Calculated properties

At the PET-OMat-S (machine-learned potential) level, Zn₂CdMgS₄(112̄0) [P3m1, #156] (7.8 Å thick film) shows a surface energy of 0.35 J/m2.

According to PBE, NiFeB₂(010) [P2₁/m, #11] (6.0 Å thick film) (remark: doubtful: it includes the strain energy of another functional's geometry) has a surface energy of 2.92 J/m2.

At the PBEsol level, CoMn(112̄0) [P6̄m2, #187] (6.1 Å thick film) (remark: doubtful) shows a surface energy of 3.83 J/m2.

According to PBE+D3, zinc-blende CdS(110) (14.5 Å thick film) (remark: doubtful: it includes the strain energy of another functional's geometry) has a surface energy of 0.57 J/m2.

According to PET-OMat-S (machine-learned potential), NiFeSi₂(001) [P2₁, #4] (8.9 Å thick film) has a surface energy of 2.43 J/m2.

At the PBE level, Nowotny–Juza MgLiAs(110) (4.4 Å thick film) shows a surface energy of 0.60 J/m2.

According to PET-OMat-S (machine-learned potential), Mg₄S₃Te(112̄0) [P3m1, #156] (6.2 Å thick film) has a surface energy of 0.41 J/m2.

According to PBEsol, Co₅Ir(010) [Cmmm, #65] (10.5 Å thick film) has a surface energy of 3.03 J/m2.

At the PBEsol level, the (010) surface of NbW3Ti2C6 [C2/m] (13.8 Å film) shows a surface energy of 3.22 J/m2.

According to PBEsol, the (010) surface of SnGeS2 [Cm] (7.7 Å film) has a surface energy of 0.24 J/m2.

At the AM05 level, NaCl-type BaO(110) (7.8 Å thick film) shows a surface energy of 0.72 J/m2.

According to PBE+D3(BJ), the (11-20) surface of MgZnO2 [R3m] (8.1 Å film) (remark: doubtful: it includes the strain energy of another functional's geometry) has a surface energy of 1.52 J/m2.

At the r2SCAN level, Al₂GaAsSb₂(010) [Imm2, #44] (12.7 Å thick film) shows a surface energy of 0.67 J/m2.

According to PBE+D3(BJ), AlInO₃(100) [C2/m, #12] (18.9 Å thick film) (remark: doubtful: it includes the strain energy of another functional's geometry) has a surface energy of 0.67 J/m2.

According to WC, the (101) surface of theta-Al2Cu [I4/mcm] (3.8 Å film) (remark: doubtful: it includes the strain energy of another functional's geometry) has a surface energy of 1.31 J/m2.

According to PET-OMat-S (machine-learned potential), CsCl-type GaIr(110) (4.3 Å thick film) has a surface energy of 1.41 J/m2.

At the r2SCAN level, CoLiAs(001) [P4/nmm, #129] (12.3 Å thick film) (remark: doubtful: it includes the strain energy of another functional's geometry) shows a surface energy of 0.42 J/m2.

At the PET-OMat-S (machine-learned potential) level, NiCoGeSi(100) [P2₁, #4] (4.5 Å thick film) shows a surface energy of 0.94 J/m2.

At the LDA level, the (11-20) surface of CSi3 [R3m] (8.2 Å film) (remark: doubtful: it includes the strain energy of another functional's geometry) shows a surface energy of 1.15 J/m2.

According to PET-OMat-S (machine-learned potential), the (11-20) surface of Al3PAs2 [P3m1] (4.0 Å film) has a surface energy of 0.60 J/m2.

According to SevenNet-0 (machine-learned potential), Heusler SnFe₂Ti(110) [Fm3̄m, #225] (8.4 Å thick film) has a surface energy of 1.52 J/m2.

According to PET-OMAD-S (machine-learned potential), GaSc₂N₃(101̄0) [P3̄m1, #164] (8.1 Å thick film) has a surface energy of 2.80 J/m2.

According to LDA, Nb(111) (5.6 Å thick film) has a surface energy of 2.72 J/m2. Experiment gives Nb (Im-3m) a mean surface energy of 2.1 J/m² (high temperature, printed temperature unit doubtful).

At the LDA level, SnGaTe₂(110) [P4/mmm, #123] (15.2 Å thick film) (remark: doubtful: it includes the strain energy of another functional's geometry) shows a surface energy of 0.31 J/m2.